First-principles data

| Formula | Space group | System | Theory | Remark | Result |
|---|---|---|---|---|---|
| thallium indium bromide (Tl4InBr5) | I4/m, No. 87 | - | PET-MAD-S 1.6 (machine-learned potential) | - | mean atomic volume 37.0 Å³ per atom |
| Pb2CdO2Cl2 | C2/m, No. 12 | isolated sheet, layer count 1 | r²SCAN+rVV10 | - | cleavage energy Ecl 0.36 J m-2 |
| sodium mercury fluoride (Na2HgF4) | C2/m, No. 12 | (010) surface, 8.5 Å thick layer | PET-MAD-S 1.6 (machine-learned potential) | - | surface energy per unit area 0.49 J m-2 |
| Sb6SSe3Te5 | Cm | sheet, 2 layers | r²SCAN+D3(BJ) | doubtful | ionization potential (IP) 4.97 eV |
| LiRhGa2 intermetallic | Fm-3m, No. 225 | neutral point defect Li_{Rh}, 64-site supercell | r²SCAN+rVV10+SOC | - | density of states N(E) averaged over approximately EF ± 0.4 eV 0.323 states/eV per atom |
| Hf3TaS2Se6 | P2/m, No. 10 | - | rVV10 | - | lowest optical phonon frequency at Γ (imaginary shown as negative) 46.52 cm^-1 |
| sodium yttrium oxide (NaYO2) | C2/c, No. 15 | neutral point defect Na_{Y} (site 2 of 2), relative to the pure elements, supercell of 32 atoms | r2SCAN meta-GGA | doubtful: it includes the strain energy of another functional's geometry | formation enthalpy 9.37 eV |
| lead tin selenide (Pb3SnSe4) | P-1, No. 2 | neutral point defect V_{Sn}, 32-site supercell | r2SCAN meta-GGA | - | mean outward displacement of first-shell atoms from the defect site 0.110 angstrom; largest atomic shift in the host crystal 0.160 angstrom |